| Formula | System | Method | Remark | Result |
|---|---|---|---|---|
| gaseous AsO(OH)2 | name: dihydroxooxoarsenic | ωB97X-D3(BJ) | - | shortest As–O bond length (central atom to ligand) 1.640 Å; max. central atom-ligand distance d(As-O) 1.773 Å; smallest O–As–O bond angle 97 °; maximum O-As-O angle 114 ° |
| amorphous phase of In-Ga-Zn-O with 1:3:2 cation stoichiometry | O atom (neighbours Ga at 1.85 Å (which has 4 O), Zn at 1.89 Å (4 O), In at 2.16 Å (4 O); 2.81 Å from the defect) at an O vacancy (charge +1; the missing O was bonded to 2 In and 2 Zn; nearest metals In at 2.0 Å, Zn at 2.1 Å, Zn at 2.3 Å, In at 2.8 Å and Zn at 3.2 Å) | DFT (r2SCAN) | a learned potential made the glass; this form is never the stable one in HSE06 | s-projected atomic spin population (PAW sphere) 0.012 electrons; np↑ − np↓ within the atomic PAW sphere 0.056 electrons |
| Ga1 N1 | complex of the F interstitial and a Ga-site vacancy, charge +1, spin 3/2, about C3v symmetry | PBEsol on HSE06 geometries | a state with opposed spins is lower; the ground state is unsure | total fluorine spin population 0.08 electrons; total gallium spin population 0.03 electrons; total nitrogen spin population 2.89 electrons |
| a free-standing (100) film of 6 cation layers cut from monoclinic (P21/c) HfO2 | at -3% biaxial strain, bare | r²SCAN+rVV10 | not checked against measurements | mean bond distance from surface O to its 2 nearest-neighbor cations 1.97 Å; average Bader charge of 2-fold coordinated surface O -1.23 e; mean bond distance from surface O to its 4 nearest-neighbor cations 2.19 Å; average Bader charge of 4-fold coordinated surface O -1.36 e |
| Al* on Al/Ni-terminated NiAl(110) | 0.94 nm² cell | r²SCAN+rVV10//rev-vdW-DF2 | not checked against measurements; at best metastable in rev-vdW-DF2 | E_form per adsorbate (mean, 14.9 nm⁻², μ_Al = bulk Al) -0.23 eV |
| gaseous RuFCl2 | name: dichlorofluororuthenium | CCSD(T)//ωB97X-D3(BJ) | not checked against measurements | ionization energy without geometry relaxation 9.95 eV; vertical first electron affinity 2.86 eV; adiabatic electron affinity 3.59 eV; vertical photodetachment energy of the anion 4.14 eV |
| aluminum substituted for scandium at the symmetrical Σ11 (113)[1-10] tilt boundary in Al3Sc with the L1_2 structure | one antisite atom per 1.11 nm² | DFT (r2SCAN) | not checked against measurements | solute segregation energy to the energetically preferred site from a substitutional site in bulk Al3Sc (negative if bound) -1.01 eV |
| low-density non-crystalline InGaZnO4 (mass density 4.75 g/cm³) | Ga atom (bonded to 4 O; 2.68 Å from the defect) at interstitial H (charge +1; as a hydroxyl; nearest metals Ga at 2.5 Å, Ga at 2.7 Å, In at 2.8 Å, Ga at 3.3 Å and Ga at 3.9 Å) | HSE06 on r²SCAN geometries | such values missed their lab check; a learned potential made the glass; includes a lasting rearrangement of the glass | ⁷¹Ga NMR quadrupolar coupling parameter C_Q -27.9 MHz |
| reaction IrCl(CO)3(g) → Ir(s) + 3/2 C(s) + 3/2 CO2(g) + 1/2 Cl2(g) | - | rev-vdW-DF2 | this method missed its lab check, putting depositions too far uphill | ΔE_elec of reaction -1.01 eV; free energy change of the reaction at 200 °C, 1 bar of each gas -1.26 eV; free energy change of the reaction at 300 °C, 1 bar of each gas -1.31 eV; free energy change of the reaction at 400 °C, 1 bar of each gas -1.36 eV |
| the reaction HN(CH3)2* → N(CH3)2* + H* on Si-terminated NbSi2(10-12) | - | RPBE//rev-vdW-DF2 | not checked against measurements | reaction energy E_rxn, non-interacting separate adsorbates -0.28 eV |
| CoCl2(10-14) | reaction CoBr* + Cl* + HBr(g) → CoBr2* + HCl(g) at a top Co atom (originally bonded to 5 Cl), 1.49 nm² cell | RPBE//r²SCAN+rVV10 | not checked against measurements | ΔE of ligand uptake -0.09 eV |
| gas-phase reaction SnH3(tBu) → SnH4 + Me2C=CH2 | - | ωB97M(2)//PBE0-D3(BJ) | not checked against measurements | ΔrH(298 K) 83.5 kJ/mol |